Simulation summary

Task: estimate the PBEsol+D3(BJ) result for lead at the bismuth position (site 1 of 4) in bismuth monobromide (#2) (on 1 of 16 sublattice sites) (remark: doubtful: it relaxed to a cell whose proportions differ from the given one's by over 8%).
Answer: net spin moment of the cell 0.000 μB and largest spin moment on one atom 0.000 μB

Q: What does r²SCAN give for TaRhCu2Ni2 intermetallic (#44)?
A: The density is 11.95 g/cm³, the mean distance to the nearest neighbour is 2.464 Å, the lattice constant a is 4.680 Å, the lattice constant b is 4.726 Å, the lattice constant c is 6.638 Å and the mean distance from Ni to its 6 nearest neighbours is 2.354 Å.

Task: estimate the HSE06 result for the (100) face of BaPt2Zn2 intermetallic (#139) (10.8 Å thick layer).
Answer: work function 3.3 eV

Task: estimate the DD-r2SCANH result for SrCuBiS3 (strontium copper bismuth sulfide) (#63).
Answer: calculated widest gap near the Fermi level 2.634 eV and calculated gap between filled and empty levels 2.634 eV

Task: estimate the HSE06 result for a neutral Ir vacancy in Mg6Ir (Cmcm) (42-atom cell, Ir-rich) (remark: doubtful: it includes the strain energy of another functional's geometry).
Answer: formation energy 2.1 eV

Task: estimate the HSE06 result for lead at the sodium position (site 1 of 2) in Na2Li2NpO5 (sodium lithium neptunium oxide) (#8) (on 1 of 8 sublattice sites) (remark: doubtful).
Answer: calculated widest gap near the Fermi level 1.314 eV

Task: estimate the r²SCAN result for RhCo5Ni intermetallic (#160).
Answer: net magnetic moment 1.5 μB per atom

Task: estimate the HISS result for a neutral vacancy on the scandium sublattice (10-fold site) in Sc7NiI12 (scandium nickel iodide) (#148) (40-atom simulation cell).
Answer: calculated gap between filled and empty levels 1.184 eV, net spin moment of the cell 1 μB and largest spin moment on one atom 0.781 μB

Q: What does vdW-DF2 give for copper at the zinc position (site 3 of 4) in ordered ZnS0.75Se0.25 (#160) (on 1 of 16 sublattice sites) (remark: doubtful)?
A: The net spin moment of the cell is 0.480 μB and the largest spin moment on one atom is 0.157 μB.

Q: What does PBEsol+DMFT give for indium at the manganese position in MnFe3Se4 (manganese iron selenide) (#111) (on 1 of 4 sublattice sites)?
A: The largest lasting moment of a d shell in the paramagnet is 2.499 μB and the largest instantaneous moment of a d shell is 2.740 μB.

Task: estimate the r²SCAN result for Bi substituting for Pt in SnPtS3Se (C2/m) (1 in 8).
Answer: calculated widest gap near the Fermi level 0.632 eV and calculated gap between filled and empty levels 0.000 eV

Task: estimate the HSE06 result for the (010) face of Ba2GeO2S2 (#11) (12.2 Å thick layer).
Answer: mean distance to the nearest neighbour 2.117 Å, distance between the film's outermost nuclei 11.19 Å and shortest distance between two atoms 1.752 Å